| Compound | Case | Functional | Remark | ⁶⁷Zn NMR quadrupolar coupling parameter C_Q [MHz] |
|---|---|---|---|---|
| a-InGaZnO4 at a low density of 5.24 g/cm³ | Zn atom (bonded to 4 O; 3.72 Å from the defect) at an O vacancy (charge 0; the missing O was bonded to 1 Ga and 2 Zn; nearest metals Ga at 1.6 Å, Zn at 1.7 Å, Zn at 2.1 Å, Zn at 2.9 Å and Ga at 3.0 Å) | HSE06 on r2SCAN geometries | such values missed their lab check; a learned potential made the glass; includes a lasting rearrangement of the glass | 24.4 |